First-principles data

Q: What does DFT-PBEsol give for a self-adsorbed Mo atom on the (321) plane of body-centred cubic Mo (unreconstructed surface) (remark: the same calculation in r2SCAN missed its lab check)?
A: The migration barrier (along [-111]) is 0.67 eV, the activation energy of diffusion, formation plus migration (along [-111]) is 1.30 eV, the migration barrier (across [-111]) is 1.65 eV and the activation energy of diffusion, formation plus migration (across [-111]) is 2.28 eV.

Task: estimate the RPBE on r²SCAN geometries result for silicon diffusion via vacancies in ditungsten carbide (space group P-31m) (on the W sublattice, in a pair with one W vacancy) (remark: not checked against measurements; activation energies built on it missed their lab check).
Answer: migration barrier (along [001]) 2.71 eV, upper bound on the migration barrier (in all three dimensions) 2.87 eV and top of the highest hop in which the guest moves (above the lowest guest-vacancy pair) 2.71 eV

Q: What does RPBE give for Si surface vacancy on C40 VSi2(10-11) (Si-terminated) (surface atoms displaced to the lowest-energy structure found in the as-cut cell) (remark: the same calculation in r2SCAN missed its lab check on pure metals' adatoms; uses lower magnetic states in which it wasn't relaxed; this form of the face wouldn't be stable in equilibrium; the path runs obliquely to this direction)?
A: The migration barrier (along [010]) is 1.09 eV, the activation energy of diffusion, formation plus migration (along [010], stoichiometric crystal at 300 °C) is 1.49 eV, the migration barrier (across [010]) is 1.09 eV and the activation energy of diffusion, formation plus migration (across [010], stoichiometric crystal at 300 °C) is 1.49 eV.

Q: What does DFT (r2SCAN) give for vacancy-mediated boron diffusion on the silicon sublattice in diamond cubic silicon (space group Fd-3m) (path: the lowest for long-range travel, charge 0)?
A: The migration barrier is 2.49 eV.

Task: estimate the DFT (r2SCAN) result for a single Ru adatom on the hcp Ru (10-12) surface (in a larger cell of 128 sites, ideal cut, lowest-energy termination) (remark: this method missed its lab check; uses lower magnetic states in which it wasn't relaxed; may include the magnetism of the slab's underside).
Answer: migration barrier (along [010]) 0.89 eV and migration barrier (across [010]) 1.78 eV

Task: estimate the DFT-PBEsol result for Si migration by the interstitial mechanism in wurtzite ZnO (space group P63mc) (path: the lowest for long-range travel within one plane, charge +4) (remark: not checked against measurements).
Answer: migration barrier 2.24 eV

Task: estimate the RPBE on r²SCAN geometries result for lithium diffusion via vacancies in tantalum carbide (space group Fm-3m) (on the Ta sublattice, in a pair with one Ta vacancy) (remark: not checked against measurements; the lowest pair isn't fully relaxed; activation energies built on it missed their lab check).
Answer: migration barrier (in all three dimensions) 4.53 eV and top of the highest hop in which the guest moves (above the lowest guest-vacancy pair) 1.94 eV

Q: What does DFT-PBEsol give for migration of the chlorine interstitial in 3C-silicon carbide (path: the lowest for long-range travel, charge +1) (remark: not checked against measurements)?
A: The migration barrier is 1.50 eV.